Simulation summary

crystal & symmetry & system & functional & remark & result \\
\hline
CdSnGeZnO4 & Pm & +4.5% shear strain between [010] and [001] & r2SCAN+D3(BJ) & without LO-TO splitting & ω_max(Γ) 620 1/cm \\
ErCu4Zn & F-43m & on the lattice of ScCu4Zn & DFT-HSE06 & - & DOS within ~0.2 eV of EF 0.370 states/eV per atom; spin polarisation near the Fermi level -0.95 %; max. atomic spin moment ms 3.020 μ_B \\
TiAl2 & P6_3/mmc & on the lattice of ScAl2 & PBEsol+DMFT & - & computed E_gap 0.0 eV \\
Mo2BSi & P63/mmc & - & PET-OMat-S (machine-learned potential) & - & bulk modulus 221 GPa \\
ZrNb3C2N2 & P4/mmm & on the lattice of TiNb3C2N2 & r2SCAN-L & - & DOS within ~0.2 eV of EF 0.369 states/eV per atom \\
TaMn4Rh & F-43m & - & DFT-r2SCAN & - & ρ 11.46 g cm⁻³; nearest-neighbor distance averaged over all atoms 2.455 Å; unit-cell parameter a 6.634 Å; mean distance d_avg of the 16 nearest atoms from the Rh site 2.778 Å \\
AlBN2 & Cm & -0.5% biaxial strain in the (010) plane & rev-vdW-DF2 & - & E_strain 0.709 meV per atom; average in-plane normal stress (+ tensile, − compressive) -2.446 GPa \\
O1-NiO2 & P-3m1 & -0.75% uniaxial strain along [1-100] & PET-MAD-S 1.6+D3(BJ) (machine-learned potential) & - & E_strain 0.523 meV per atom; uniaxial tensile stress (negative in compression) -2.331 GPa \\
LiRuPdIn & F-43m & - & DFT-PBEsol & - & DOS within ~0.2 eV of EF 0.799 states/eV per atom; ⟨vF⟩ 4.022 10⁵ m/s; GH 47.58 GPa; E_VRH 127.8 GPa; elastic constant C11 171.0 GPa; elastic constant C12 118.4 GPa \\
YOs2Si2 & I4/mmm & - & DFT (LDA) & - & DOS within ~0.4 eV of EF 0.551 states/eV per atom \\
In5As2P3 & R3m & - & PET-MAD-S 1.6 (machine-learned potential) & - & volume 27 Å³ per atom \\
MgZr2Au3 & P4/mmm & - & vdW-DF-cx & - & formation energy -0.6 eV atom⁻¹ \\
zinc metagermanate (ZnGeO3) & Amm2 & +1.6% uniaxial strain along [010] & DFT (LDA) & - & average high-frequency dielectric constant 3.401; n_avg (long-wavelength limit, mean over directions) 1.844 \\
PbCr2O6 & P-31m & - & DFT-HSE06 & - & volume 12 Å³ per atom \\
CaSnPbTe3 & Imm2 & - & PET-OMAD-S (machine-learned potential) & - & volume 32 Å³ per atom \\
ZrCuSn & P6_3mc & +1.5% biaxial strain in the (0001) plane, other dimensions held & DFT-HSE06 & - & computed E_gap 0.0 eV \\
Ta2CSi & Pmc21 & - & DFT-r2SCAN & - & λe-ph 0.610; mean free path le of conduction electrons at 300 K 3.991 nm \\
Al4NAs2P & P3m1 & - & DFT (LDA) & - & formation energy -0.6 eV atom⁻¹ \\
SrCaLi2P2 & P-3m1 & - & PET-MAD-S 1.6 (machine-learned potential) & - & formation energy -1.2 eV atom⁻¹ \\
Y2PdN2 & I4/mmm & - & DFT-r2SCAN & - & DOS within ~0.2 eV of EF 0.021 states/eV per atom \\
ScIn3Ga2N6 & P3m1 & - & BLYP & doubtful: it includes the strain energy of another functional's geometry & formation energy -0.3 eV atom⁻¹ \\
Ba2PtSe & P4/mmm & - & DFT-r2SCAN & doubtful: two programs disagree under PBEsol & electron effective mass m* 0.33 m0 \\
Fr2AsIBr4 & I4mm & - & r2SCAN+SOC & - & electron effective mass m* 0.94 m0 \\
Cs3RbTe2 & P-4m2 & - & DFT-r2SCAN & - & unit-cell parameter a 6.273 Å; c-axis lattice parameter 8.868 Å; ρ 3.519 g cm⁻³; nearest-neighbor distance averaged over all atoms 3.830 Å; min. Rb–1NN distance 3.809 Å; distance from rubidium to the furthest atom in its first coordination sphere 3.809 Å \\